Simulation summary

Q: What does r2SCAN give for the Sr2ZnWO6(010) surface in P21/c (5.6 Å film)?
A: The electron affinity χ is 1.94 eV.

Q: What does PBE+D3(BJ) give for the (110) surface of diamond-cubic Ge in Fd-3m (12.1 Å film, hydrogen-capped)?
A: The electron affinity χ is 3.76 eV.

Task: estimate the BLYP result for the CsGeBr2Cl(010) surface in Cm (16.0 Å film).
Answer: electron affinity χ 3.10 eV

As measured, AlN (P63mc) has an electron affinity of 1.9 eV.
Q: What does revTPSS give for the (10-10) surface of wurtzite AlN in P63mc (13.5 Å film)?
A: The electron affinity χ is 2.79 eV.

Task: estimate the PBEsol result for an atomically thin sheet of Sn3S2Se4 (remark: doubtful).
Answer: electron affinity χ 5.32 eV

Q: What does WC give for a sheet of BiSbSe2Te?
A: The electron affinity χ is 4.80 eV.

Task: estimate the LDA result for an atomically thin sheet of tetragonal PbO (5 layers).
Answer: electron affinity χ 2.97 eV

Q: What does PBE give for the MgCd2Te3(11-20) surface in P3m1 (4.6 Å film)?
A: The electron affinity χ is 3.36 eV.

Task: estimate the PBEsol result for the AgGaO2(11-20) surface in P3m1 (4.7 Å film).
Answer: electron affinity χ 5.05 eV

Task: estimate the LDA result for a (110)-cut slab of Si2N2O (about 9 Å thick).
Answer: electron affinity χ 3.33 eV

Q: What does LDA give for an atomically thin sheet of ZnCl2 in R-3m (2 layers)?
A: The electron affinity χ is 3.88 eV.

Q: What does LDA give for the (10-10) surface of 4H-SiC in P63mc (5.3 Å film, hydrogen-capped)?
A: The electron affinity χ is 2.14 eV.